According to WC, PbGe3 (P-4m2, #115) (at the lattice parameters of SnGe3) has a density of states N(E) averaged over approximately EF ± 0.2 eV of 0.095 states/eV per atom.

At the r2SCAN+SOC level, Rh2TiHfBa2P4 (C222, #21) shows a density of states N(E) averaged over approximately EF ± 0.2 eV of 0.399 states/eV per atom.

At the HSE12+SOC level, Rh2NbMo5 (P-4m2, #115) (at the lattice parameters of Ta5NbRh2) shows a density of states N(E) averaged over approximately EF ± 0.2 eV of 0.832 states/eV per atom.

At the DFT (PBEsol) level, PtCd3 (Pmmm) shows a density of states N(E) averaged over approximately EF ± 0.2 eV of 0.303 states/eV per atom, a mean Fermi velocity ⟨vF⟩ of 10.16 10⁵ m/s, an intraband plasma frequency ωp (isotropic average) of 7.482 eV and a ρ × λ (directional average) of 10.39 10⁻¹⁶ Ω m².

According to r2SCAN+SOC, 2H-Ag has a density of states N(E) averaged over approximately EF ± 0.2 eV of 0.267 states/eV per atom and a mean Fermi velocity ⟨vF⟩ of 14.21 10⁵ m/s.

At the r2SCAN meta-GGA level, Ni2Te (Cmcm, #63) shows a density of states N(E) averaged over approximately EF ± 0.2 eV of 1.061 states/eV per atom.

According to WC, Hf3Si2 (P4/mbm, #127) ((001) in-plane biaxial strain of +1%) has a density of states N(E) averaged over approximately EF ± 0.2 eV of 0.727 states/eV per atom.

According to r2SCAN+SOC, Cu3CdPd2 (P4/mmm, #123) has a density of states N(E) averaged over approximately EF ± 0.2 eV of 0.278 states/eV per atom.

According to LDA+SOC, IrRh3 (Pm-3m, #221) (uniaxial [001] strain of -3%) has a density of states N(E) averaged over approximately EF ± 0.2 eV of 1.240 states/eV per atom and a mean Fermi velocity ⟨vF⟩ of 4.855 10⁵ m/s.

According to optB86b-vdW, Heusler GaMnCo2 (Fm-3m, #225) (uniaxial [110] strain of +0.8%) has a density of states N(E) averaged over approximately EF ± 0.2 eV of 0.585 states/eV per atom, a mean Fermi velocity ⟨vF⟩ of 1.847 10⁵ m/s, a DOS spin polarization near EF of 73.30 % and a largest single-site spin moment (m_max) of 2.690 μB. Measurements on unstrained GaMnCo2 (L21, Fm-3m) find an ordered moment of 3 μB (for Mn).

According to LAK, SnLu3C (Pm-3m, #221) has a density of states N(E) averaged over approximately EF ± 0.2 eV of 0.383 states/eV per atom.

At the WC level, Re (Pm-3n, #223) shows a density of states N(E) averaged over approximately EF ± 0.2 eV of 1.050 states/eV per atom.

According to mBEEF, Mo3W2Nb4 (P-3m1, #164) has a density of states N(E) averaged over approximately EF ± 0.2 eV of 0.515 states/eV per atom.

At the optPBE-vdW level, Sn2PtCuSr (I-4m2, #119) shows a density of states N(E) averaged over approximately EF ± 0.2 eV of 0.486 states/eV per atom.

At the r2SCAN meta-GGA level, NiPtGe2 (Pmc2_1, #26) shows a density of states N(E) averaged over approximately EF ± 0.2 eV of 0.288 states/eV per atom.

According to r2SCAN meta-GGA, Al4TaSc (F-43m, #216) has a density of states N(E) averaged over approximately EF ± 0.2 eV of 0.238 states/eV per atom.